Computed values

compound; space group; method; result
CaLaCuGe3; Fmmm; r2SCAN; "second-order elastic constant C44 37.5 GPa; second-order elastic constant C55 52.1 GPa; second-order elastic constant C66 48.7 GPa"
Ca2CuTcO6; P21/c; r²SCAN+U; "Tc–O nearest-neighbor distance 1.85 Å; Cu–O nearest-neighbor distance 1.94 Å; Ca–O nearest-neighbor distance 2.31 Å"
NaTl3Zn2F8; P-3m1; r2SCAN; "mean Na Bader volume 7.8 Å³; mean Tl Bader volume 28.2 Å³; mean Zn Bader volume 10.8 Å³; mean F Bader volume 15.6 Å³"
C4H14F5InN2; Ibam; r²SCAN+rVV10; "modulus of the indium nuclear quadrupole coupling e²Qq/h 165 MHz; In NQR frequency ν_NQR (highest line) 27.5 MHz"